Computed values

| formula | space group | functional | result |
|---|---|---|---|
| CeCuS$_{2}$ | P2$_{1}$/c | DFT-r2SCAN | conduction-band effective mass at 12° from the c axis 3.2 m_0; effective electron mass in the b direction 4.0 m_0; effective mass of conduction electrons along a direction inclined 12° to the reciprocal lattice vector a* 14 m_0 |
| Tl$_{2}$PbSnF$_{6}$ | P1 | DFT-r2SCAN | electron effective mass m$_{e}$* at 5° to [1−11] 0.70 m_0; electron effective mass m$_{e}$* at 18° to [10−1] 0.96 m_0; effective mass of electrons at an angle of 18° to the crystallographic b axis 1.3 m_0 |
| Cs$_{5}$S$_{2}$F | C2/c | r2SCAN+rVV10 | conduction-band effective mass at 9° from the c axis 0.31 m_0; effective electron mass in the b direction 0.40 m_0; effective mass of conduction electrons along a direction inclined 9° to the reciprocal lattice vector a* 0.42 m_0 |
| Ba$_{3}$(AsO$_{4}$)$_{2}$ | R-3m | DFT-r2SCAN | m$_{n}$* parallel to the (001) plane 0.47 m_0; m$_{e}$* along c 0.39 m_0 |
| In2ZrCl5F | I4mm | r2SCAN+rVV10 | m$_{n}$* parallel to the (001) plane 1.3 m_0; m$_{e}$* along c 7.4 m_0 |
| CsRb$_{2}$GdF$_{6}$ | C2/m | DFT-r2SCAN | electron effective mass along a direction 15° from [100] 0.52 m_0; effective electron mass in the b direction 0.53 m_0; conduction-band effective mass at 15° from the normal to the (001) plane 0.60 m_0 |
| K$_{2}$VO(P$_{2}$O$_{7}$) | P4bm | r2SCAN+U | m$_{n}$* parallel to the (001) plane 20 m_0 |
| Li$_{4}$TcH$_{5}$ | I4/m | DFT-r2SCAN | m$_{n}$* parallel to the (001) plane 6.7 m_0; m$_{e}$* along c 0.31 m_0 |
| TlAgRe$_{2}$O$_{8}$ | C2/m | r2SCAN+rVV10 | electron effective mass along a direction 18° from [100] 2.6 m_0; effective electron mass in the b direction 3.1 m_0; conduction-band effective mass at 18° from the normal to the (001) plane 12 m_0 |
| F4InSc | C2/c | DFT-r2SCAN | m$_{e}$* along c 1.6 m_0; effective electron mass in the b direction 2.1 m_0 |
| CaNi$_{2}$(P$_{2}$O$_{7}$)$_{2}$ | P1 | r2SCAN+U | electron effective mass m$_{e}$* at 5° to [1−11] 12 m_0 |
| Fr$_{2}$AmO$_{3}$ | Cmc2$_{1}$ | DFT-r2SCAN | m$_{e}$* along c 3.1 m_0 |
| BaSrGeSe4 | P21/m | r2SCAN+rVV10 | effective electron mass in the b direction 0.51 m_0; conduction-band effective mass at 7° from the normal to the (001) plane 0.83 m_0; electron effective mass along a direction 7° from [100] 3.5 m_0 |
| N2H4·H2O | P3121 | r2SCAN+rVV10 | m$_{n}$* parallel to the (001) plane 1.6 m_0; m$_{e}$* along c 0.76 m_0 |
| InSnS$_{2}$Br | P2$_{1}$/m | r2SCAN+rVV10 | conduction-band effective mass at 7° from the c axis 0.23 m_0; effective electron mass in the b direction 0.76 m_0; effective mass of conduction electrons along a direction inclined 7° to the reciprocal lattice vector a* 2.2 m_0 |
| Ag$_{2}$PbZrCl$_{8}$ | P-1 | r2SCAN+rVV10 | conduction-band effective mass at 2° from the c axis 0.81 m_0; electron effective mass along a direction 20° from [100] 12 m_0; electron effective mass at 20° from the normal to the ac plane 15 m_0 |
| Ba$_{3}$Al$_{2}$As$_{4}$ | C2/c | r2SCAN+rVV10 | effective electron mass in the b direction 0.71 m_0; conduction-band effective mass at 3° from the c axis 0.78 m_0; effective mass of conduction electrons along a direction inclined 3° to the reciprocal lattice vector a* 1.8 m_0 |
| Cs2GeP2 | Ibam | r2SCAN+rVV10 | m$_{e}$* along c 0.58 m_0; electron effective mass along [100] 1.5 m_0; effective electron mass in the b direction 1.5 m_0 |
| Ge$_{3}$SiO$_{8}$ | P3$_{2}$21 | DFT-r2SCAN | m$_{n}$* parallel to the (001) plane 0.49 m_0; m$_{e}$* along c 0.44 m_0 |
| BaGeO$_{2}$(OH)$_{2}$ | Cc | DFT-r2SCAN | conduction-band effective mass at 3° from the normal to the (001) plane 0.43 m_0; effective electron mass in the b direction 0.44 m_0; electron effective mass along a direction 3° from [100] 0.48 m_0 |
| C$_{6}$H$_{8}$N$_{2}$O$_{2}$ | P2$_{1}$/c | r2SCAN+rVV10 | conduction-band effective mass at 3° from the normal to the (001) plane 2.4 m_0; effective electron mass in the b direction 3.6 m_0; electron effective mass along a direction 3° from [100] 7.3 m_0 |
| Ca2SnO4 | Imma | DFT-r2SCAN | electron effective mass along [100] 0.33 m_0; m$_{e}$* along c 0.39 m_0; effective electron mass in the b direction 0.47 m_0 |
| C$_{16}$H$_{30}$Si$_{2}$ | P-1 | r2SCAN+rVV10 | effective mass of conduction electrons along a direction inclined 23° to the reciprocal lattice vector a* 9.3 m_0; electron effective mass m$_{e}$* at 4° to [111] 26 m_0 |
| InVCl2F | P4/mmm | r2SCAN+U | m$_{n}$* parallel to the (001) plane 0.40 m_0; m$_{e}$* along c 0.19 m_0 |